(101) surface of α-cristobalite SiO2 with 4.9 NH2 groups per nm², band of the scissor of NH2 bonded to Hf and Si (mixed with the scissor of NH2 bonded to Si; 2 modes per cell) at the reacting site after the step N-H* + HfCl4 → N-HfCl3* + HCl, simulation cell of 1.6 nm² by r2SCAN+rVV10 (remark: not checked against measurements; one of several forms of this termination; the product may have lower forms) → integrated IR absorption intensity per cell, polarised along the surface normal 11 km/mol
reaction of SiCl4 with (CH3)3CNH2 to form SiCl3NHC(CH3)3 and HCl in the gas phase by ωB97X-D3(BJ) → activation entropy ΔS‡ at 298 K and 1 bar for the singlet pathway from isolated reactants -173.2 J/(mol K), ZPE(TS) − ΣZPE(isolated reactants) for the singlet path 4.2 kJ mol⁻¹
O2 adsorbed on the Co (0001) facet by detailed balance with unit sticking on optB88-vdW//rev-vdW-DF2 (remark: the same calculation in rev-vdW-DF2 missed its lab check on binding energies; some starts fell apart, so it may be short-lived) → log10(k_d/s⁻¹) for desorption at 200 °C 7.0, log10(k_d/s⁻¹) for desorption at 300 °C 8.5, log10(k_d/s⁻¹) for desorption at 400 °C 9.5
gas-phase reaction Te(NEt2)2 + H2O → Te(NEt2)(OH) + HNEt2 by PBE0-D3(BJ) (remark: not checked against measurements; the barrier from the reactants' complex may be much higher) → apparent enthalpy barrier of the single step at 298 K, relative to infinitely separated reactants 22.3 kJ mol⁻¹, entropy of activation at 298 K and 1 bar (elementary step, from separated reactants) -157 J/(mol K)
V (single atom) / free-standing pristine 1L 1T-TiS2 by RPBE on r2SCAN+rVV10 geometries (remark: the same calculation in r2SCAN+rVV10 missed its lab check) → binding energy at the global-minimum site with respect to the free atom, positive if bound 4.42 eV, energy at the penetration transition state, referenced to the free atom -2.90 eV
Mn adatom on free-standing DV-graphene by RPBE on r2SCAN+rVV10 geometries (remark: not checked against measurements; leaving the opening costs more) → through-sheet diffusion barrier from where the atom lands 0.32 eV
gaseous W2Cl10, from the crystal with space group P-1, 1 formula unit per primitive cell, hypothetical packing copied from the Mo analogue by rev-vdW-DF2 → molecular dipole moment 0.00 D, lowest normal-mode frequency (harmonic) 45 cm-1, average W–Cl bond length 2.357 Å
solid Cu4(C6H15SSi)4 (C6H15SSi has SMILES CC(C)(C)[Si](C)(C)[S-]), crystalline molecular solid, P-1 symmetry, primitive-cell Z = 2 by rev-vdW-DF2 → average Cu–S bond length 2.170 Å, mean bridged Cu-Cu distance 2.695 Å, shortest intermolecular d(S···H) 2.78 Å, shortest intermolecular d(C···H) 2.72 Å, shortest H···H contact between neighboring molecules 2.24 Å, shortest Cu···Cu contact between neighboring molecules 2.86 Å
monoclinic HfO2 (space group P21/c), Os on Hf's site, net spin 0 μB at charge -2 and 1 μB at charge -3 by DFT-HSE06 (remark: a lower electronic state was found; one charge is never the lowest (negative U); one vibration describes it poorly; from an extrapolated curve; such barriers missed their lab check, and real ones can be far lower) → Marcus activation energy for electron capture by the defect in charge state -2 0.37 eV
ion-pair production in the gas phase (e + Ir(SiH3)(CO)2 → CO⁺ + Ir(SiH3)(CO)⁻ + e) by r2SCAN-D4//ωB97X-D3(BJ) (remark: not checked against measurements; includes a large, rough spin-orbit shift) → minimum energy thermochemically required for the reaction at 0 K 14.11 eV
I atom transfer from adsorbed AlBrI to the Al-terminated Al3Ta(110) surface, leaving AlBr* by harmonic transition-state theory on rev-vdW-DF2 (remark: this method missed its lab check on barriers; the surface itself rearranges) → log10 of the site-normalized backward rate constant in s⁻¹ at unit coverages, 300 °C 10.8
HF2⁻-mediated Si–N bond breaking in the Si(NHSiH3)(OH)2-NHSiH3 cluster model of silicon nitride in water, extra explicit waters: 3, etchant: 1 M, mechanism: associative by ωB97M-V/SMD//B3LYP-D4 (remark: this method missed its lab check; the change with temperature is unreliable; ωB97M-V's Si-N barriers are far below those from measured etch rates) → maximum Gibbs energy rise from the reactants or any minimum to a later transition state at 80 °C 66.1 kJ mol⁻¹, log10 of the per-bond transition state theory rate in s⁻¹ at 80 °C in 1 M etchant 3.1